Formula  Space group  Theory  Result
intermetallic Ba$_{2}$CuIn$_{3}$  Cm, No. 8  r2SCAN  occupation n_5p per In atom 2.6; barycentre of the filled part of the In 5p band referenced to the Fermi energy -1.91 eV
lanthanum magnesium carbide (La$_{6}$Mg$_{23}$C)  Fm$\bar{3}$m, No. 225  r2SCAN  intraband plasma frequency 1.71 eV; √⟨v_F²⟩ 1.85 ×10⁵ m/s; resistivity–mean free path product (ρλ) 37.3 ×10⁻¹⁶ Ω m²
rubidium calcium zinc chloride (RbCaZnCl$_{5}$)  C2/c, No. 15  r²SCAN+rVV10  shortest Zn–Cl distance 2.26 angstrom; shortest Ca–Cl distance 2.61 angstrom; shortest Rb–Cl distance 3.14 angstrom
strontium aluminum tantalum oxide (SrAlTaO$_{5}$)  C2/c, No. 15  r2SCAN  V$_{zz}$(Sr) 11.8 ×10²¹ V/m²; EFG asymmetry parameter η at the Sr site 0.33; size of the Sr NMR quadrupolar coupling C$_{Q}$ 86.7 MHz; highest ν$_{NQR}$(Sr) 14.3 MHz; V$_{zz}$(Al) -0.65 ×10²¹ V/m²; EFG asymmetry parameter η at the Al site 0.88